Formula & System & Method & Remark & Bader effective charge of copper in the ground state [e] & Final-state Bader charge of Cu, including the core-hole charge [e] & Peak-to-peak variation of the initial-state copper 2p3/2 shift among like atoms [eV] \\
\hline
bare Cu(111) & surface Cu atom (bonded to 9 Cu, and to C of the adsorbate; 0.1 Å above the adsorbate-free surface's top heavy atom; one of 3 alike) beside reacted ZnEt2 (split into C2H5Zn (on Cu) and C2H5 (on Cu)), coverage 0.67 per nm² & r²SCAN on r²SCAN+rVV10 geometries & other products may be lower & 0.12 & 0.61 & 0.06 \\